First-principles data

| formula | space group | system | expt. | theory | remark | result |
|---|---|---|---|---|---|---|
| Ta2AlLuO8 | P2/m | constrained to the ScAlTa2O8 lattice | - | RS-DDH | - | calculated minimum direct energy gap 4.471 eV |
| In3Ga2AlAs6 | P3m1 | - | - | GGA-PBEsol | - | volume per atom 25.4 Å^3/atom |
| Ga3InAs4 | Amm2 | - | In0.25Ga0.75As (alloy, F-43m): band gap = 1.18 eV (film, strained on GaAs, optical measurement) | HSE | - | calculated band gap 0.73 eV |
| L12 AgCu3 | Pm-3m | on the lattice of PdCu3 | - | LDA | doubtful | average Fermi velocity 8.923 10⁵ m/s |
| M-type LuTaO4 | C2/c | -1.5% uniaxial strain along [001] | - | HSE06+BSE | doubtful | exciton binding energy (lowest direct state) 0.774 eV; lowest optically allowed excitonic transition energy 5.411 eV; RI at 589 nm (incl. excitons) 2.188 |
| Nb2Ta3 | I4/mmm | - | - | HSE | doubtful: it includes the strain energy of another functional's geometry | formation energy 0.00 eV/atom |
| BaKSeBr | P4/mmm | - | - | PET-OMAD-S (machine-learned potential) | - | bulk elastic modulus 25 GPa |
| GaCs4Br5 | I4 | - | - | GGA-PBEsol | - | frequency of the lowest Γ-point optical mode (negative values denote imaginary frequencies) 27.46 1/cm; average ε_∞ 3.031; isotropically averaged refractive index n(λ → ∞) 1.741; birefringence Δn (n_e − n_o) -0.026 |
| PtRh2 | Immm | - | - | HISS | - | volume per atom 13.9 Å^3/atom |
| Zn3Zr2Ti | P4/mmm | - | - | HSE | - | density of states within about 0.2 eV of the Fermi energy 0.220 states/eV per atom; G_VRH 56.11 GPa; VRH Young's modulus 144.5 GPa; C11 151.8 GPa; C12 90.66 GPa; C13 96.45 GPa |
| PbTi2 | P63/mmc | - | - | HSE | - | volume per atom 18.7 Å^3/atom |
| ZnNb4C2P | P-6m2 | - | - | r²SCAN+SOC | - | formation energy -0.70 eV/atom |
| PtSnS3Te | P3m1 | - | - | rVV10 | without LO-TO splitting | highest Γ-point phonon frequency 304 1/cm |
| Tl4RbK3S4 | P3m1 | - | - | GGA-PBEsol | - | polycrystalline transverse sound velocity 1.292 km s⁻¹; elastic Debye temperature θ_D 135.9 K |
| Au2LaSi2 | Fmmm | - | - | r²SCAN | - | lattice parameter along the a axis 6.185 Å; b 6.192 Å; unit-cell edge length c 10.23 Å; D_calc 9.986 g/cm3; average nearest-neighbor distance ⟨d_NN⟩ 2.641 Å; average distance between Au and its 4 nearest neighbours 2.585 Å |
| Zr2CO | R-3m | uniaxially strained by +1% along [0001] | - | GGA-PBEsol | - | volume per atom 12.4 Å^3/atom |
| Zn2GaGe | R3m | constrained to the GaAl2Ge lattice | - | r²SCAN+SOC | - | calculated band gap 0.00 eV |
| CaMgO2 | Pmmn | - | - | PBEsol+D3(BJ) | - | calculated band gap 4.19 eV |
| Au2BaO4 | I41/a | - | - | GGA-PBEsol | without LO-TO splitting | highest Γ-point phonon frequency 619 1/cm |
| HgMgS2 | P-4m2 | - | - | HSE | - | calculated minimum direct energy gap 1.975 eV |
| RuFeSc2 | P4/mmm | - | - | PBEsol+DMFT | - | largest long-lived d-shell local moment in the paramagnetic state 1.105 μ_B; largest instantaneous d-electron local moment 1.954 μ_B; quasiparticle mass renormalization 1.885 |
| Zr4S7Te | R3m | - | - | PET-OMat-S (machine-learned potential) | - | bulk elastic modulus 38 GPa |
| MoSi2-type PdTi2 | - | - | - | MACE-MPA-0 (machine-learned potential) | - | frequency of the lowest Γ-point optical mode (negative values denote imaginary frequencies) 152.1 1/cm |
| AgCuY2C | P4/mmm | - | - | GGA-PBEsol | - | frequency of the lowest Γ-point optical mode (negative values denote imaginary frequencies) 59.34 1/cm |
| Al6Pt3NbTa2 | Cmmm | - | - | HSE | - | calculated band gap 0.00 eV |
| WRe2V3P6 | P-31m | - | - | SevenNet-l3i5 (machine-learned potential) | - | formation energy -0.56 eV/atom |
| Zn2P | Fm-3m | - | - | r²SCAN | - | frequency of the lowest Γ-point optical mode (negative values denote imaginary frequencies) 113.2 1/cm |
| HfTiZrS6 | Cm | - | - | LDA | - | calculated minimum direct energy gap 0.387 eV |
| Y3H3I2ClBr3 | Cm | - | - | HSE06+D3(BJ) | - | volume per atom 22.4 Å^3/atom |
| LaNa2SbTe4 | P2/m | - | - | r²SCAN+D3(BJ)-ATM | doubtful: it includes the strain energy of another functional's geometry | formation energy -1.08 eV/atom |
| SnSiO4 | I-4 | uniaxially strained by -3.6% along [100] | - | LDA | - | strain energy E_s 1.453 meV per atom; uniaxial stress σ (positive in tension) -0.764 GPa |
| IrKTe2 | P-3m1 | - | - | optB88-vdW | - | frequency of the lowest Γ-point optical mode (negative values denote imaginary frequencies) 100.2 1/cm |